DFT results

compound & space group & method & remark & result & measured \\
\hline
Hg2AsBr & P3m1 & PET-MAD-S 1.6 (machine-learned potential) & - & elastic constant C$_{44}$ 3.75 GPa; VRH Poisson's ratio 0.391; polycrystalline longitudinal elastic wave velocity v$_l$ 2.408 km/s; S-wave velocity of the polycrystalline material 1.017 km/s; Debye temperature derived from elastic moduli 107.9 K & - \\
LaAl & Pm$\bar{3}$m & DFT-PBEsol & - & elastic constant C$_{44}$ 53.78 GPa; VRH Poisson's ratio 0.252; polycrystalline longitudinal elastic wave velocity v$_l$ 4.337 km/s; S-wave velocity of the polycrystalline material 2.499 km/s; Debye temperature derived from elastic moduli 277.4 K & - \\
ordered Ge$_{0.9}$Si$_{0.1}$ & R3m & DFT-PBE & - & elastic constant C$_{44}$ 41.72 GPa; VRH Poisson's ratio 0.199; empirical-model Hv 6.793 GPa; polycrystalline longitudinal elastic wave velocity v$_l$ 5.010 km/s; S-wave velocity of the polycrystalline material 3.071 km/s; Debye temperature derived from elastic moduli 351.2 K & - \\
LuGdO$_3$ & P3m1 & MACE-MPA-0 (machine-learned potential) & - & elastic constant C$_{44}$ 74.90 GPa; VRH Poisson's ratio 0.389; polycrystalline longitudinal elastic wave velocity v$_l$ 4.642 km/s; S-wave velocity of the polycrystalline material 1.982 km/s; Debye temperature derived from elastic moduli 279.9 K & - \\
Au & Fm-3m & DFT-PBEsol & - & elastic constant C$_{44}$ 36.37 GPa & C44 = 42 GPa (fcc) \\
MoSeTe & R3m & SevenNet-0+D3(BJ) (machine-learned potential) & - & elastic constant C$_{44}$ 10.34 GPa; VRH Poisson's ratio 0.344 & - \\
Pb$_3$ZnMn$_2$Sr$_2$ & I4mm & SevenNet-0 (machine-learned potential) & - & elastic constant C$_{44}$ 12.20 GPa & - \\
HgGeNAs & P3m1 & DFT-PBE & doubtful & elastic constant C$_{44}$ 16.66 GPa; VRH Poisson's ratio 0.317; polycrystalline longitudinal elastic wave velocity v$_l$ 3.756 km/s; S-wave velocity of the polycrystalline material 1.946 km/s; Debye temperature derived from elastic moduli 236.2 K & - \\